Formula & Space group & System & Functional & Result & measured \\
\hline
Y$_2$ScIr & P2$_1$/c & - & r²SCAN & average volume per atom 25.4 Å³/atom & - \\
ZnMnF$_6$ & R-3 & bands: r2scan & r²SCAN & bandwidth W of the frontier d states 0.33 eV; largest hopping integral in the frontier d bands 0.029 eV; variation in orbital energy among the frontier d orbitals 0.02 eV & - \\
NaCN & P6$_3$mc & - & PBE & ρ 1.26 g/cm³; cohesion energy 4.90 eV/atom & NaCN (cubic, Fm-3m): density = 1.6 g/cm³ \\
Sr$_2$AgSb & Fm-3m & - & r²SCAN+rVV10 & elastic shear modulus 25 GPa; Young's modulus 62 GPa & - \\
La$_3$Zn (111) & Pm-3m & - & r²SCAN & surface formation energy 0.75 J/m2 & - \\
CeSi$_2$ & Cmcm & - & r²SCAN & formation energy from the elements -0.46 eV/atom & CeSi2 (I41/amd): formation enthalpy = -50 kcal/mol (298 K) \\
V3O5(OH) & Cm & - & r²SCAN+U+rVV10 & average volume per atom 9.6 Å³/atom & - \\
NbSiSe$_4$Br$_4$ & P-1 & - & HSE06 & computed VBM–CBM gap 1.77 eV & - \\